1. Cu2MgTiS2Se2 (Fmm2): HSE06 calculated smallest direct gap 1.814 eV
2. Al<sub>2</sub>GaInP<sub>2</sub>Sb<sub>2</sub> (P2, monoclinic): PET-MAD-S 1.6 (machine-learned potential) formation energy -0.33 eV per atom
3. HgB$_{2}$C$_{8}$N$_{8}$ (P-3m1, trigonal): HSE06+D3(BJ) shear modulus (Hill average) 6.21 GPa, Young's modulus (Hill average) 16.60 GPa, elastic constant C11 30.69 GPa, elastic constant C12 17.05 GPa, elastic constant C13 8.35 GPa, elastic constant C33 26.16 GPa
4. MoGe$_{2}$ (P6$_{2}$22, hexagonal): r²SCAN density 8.881 g/cm³, mean distance to the nearest neighbour 2.647 Å, lattice constant a 4.806 Å, lattice constant c 6.765 Å, mean distance from Ge to its 10 nearest neighbours 2.724 Å [measured: MoGe2 (β, MoSi2 type, I4/mmm): density 8.91 g/cm³ (X-ray)]
5. K$_{2}$La$_{2}$SSe$_{3}$ (P3m1, trigonal): HSE06 formation energy -2.04 eV per atom
6. Rh3Al5 (P4mm): r2SCAN+SOC formation energy -0.54 eV per atom
7. tetragonal GeP (I4mm, tetragonal): PET-OMAD-S (machine-learned potential) shear modulus (Hill average) 51.85 GPa, Young's modulus (Hill average) 127.8 GPa, elastic constant C11 197.2 GPa, elastic constant C12 69.63 GPa, elastic constant C13 19.23 GPa, elastic constant C33 134.8 GPa
8. ZrVRu2 (P4/mmm): r2SCAN+SOC volume 15.3 Å³ per atom
9. LaYSe$_{3}$ (Pnma, orthorhombic): optB88-vdW (remark: doubtful: it includes the strain energy of another functional's geometry) formation energy -2.06 eV per atom
10. LaRu$_{2}$GeP (I4mm, tetragonal), (001) biaxial strain, ε = +2%: PBEsol+DMFT calculated band gap 0.00 eV
11. Ti$_{2}$HfCN$_{2}$ (I4/mmm, tetragonal): LDA density of states within about 0.2 eV of the Fermi level 0.361 states/eV per atom
12. ZrIrLiAl (F-43m, cubic): LDA calculated band gap 0.00 eV
13. KCdSbCl6 (P312), -3% biaxial strain in the (0001) plane, other dimensions held: GGA-PBEsol calculated smallest direct gap 3.337 eV
14. Mg2SiO4 (Cmc21), +2.4% biaxial strain in the (001) plane: SevenNet-l3i5 (machine-learned potential) energy relative to the unstrained cell 9.585 meV/atom, mean in-plane stress, positive in tension 6.756 GPa
15. ScNi$_{4}$Au (F-43m, cubic), +1.2% [111] uniaxial strain: PET-MAD-S 1.6 (machine-learned potential) volume 12.9 Å³ per atom
16. Be$_{2}$Zn$_{2}$STe$_{3}$ (Pmm2, orthorhombic): r²SCAN calculated smallest direct gap 1.982 eV